DFT results

PBEsol gives the (100) orthorhombic Au<sub>3</sub>In<sub>4</sub>Sb<sub>2</sub> surface (#71) (d<sub>slab</sub> = 9.3 Å) a work function of 4.2 eV.
BEEF-vdW gives the (100) tetragonal MgLaIrGe<sub>2</sub> surface (#119) (d<sub>slab</sub> = 10.4 Å) (remark: doubtful: it includes the strain energy of another functional's geometry) a surface energy of 1.3 J/m².
LDA predicts that trigonal CsKSSe (#156) has a m<sub>e</sub>* of 0.41 m_e.
optPBE-vdW predicts that O on the N site (O<sub>N</sub>) (next to 1 Al) in trigonal In<sub>3</sub>AlN<sub>3</sub>P (#156) (1/12 substitution) (remark: doubtful: it includes the strain energy of another functional's geometry) has an energy of substitution of -2.2 eV.
rev-vdW-DF2 predicts that tetragonal Ni<sub>3</sub>GeS<sub>4</sub> (#121) has an average DOS within approximately ±0.4 eV of the Fermi level of 0.750 states/eV per atom.
LDA gives Sn on the Al site (Sn<sub>Al</sub>) (site 1 of 3) in rhombohedral ordered In<sub>0.625</sub>Al<sub>0.375</sub>As (#160) (1/9 substitution) a computed occupied-unoccupied gap of 0.000 eV.
r2SCAN+rVV10 predicts that the (100) tetragonal ZrMnGe<sub>2</sub> surface (#129) (d<sub>slab</sub> = 11.2 Å) has an average DOS within approximately ±0.2 eV of the Fermi level of 0.483 states/eV per atom and a largest atomic spin magnetic moment of 3.881 μ_B.
vdW-DF3-opt2 gives monoclinic Ba<sub>6</sub>NO<sub>3</sub>F<sub>2</sub> (#12) an average DOS within approximately ±0.4 eV of the Fermi level of 0.199 states/eV per atom.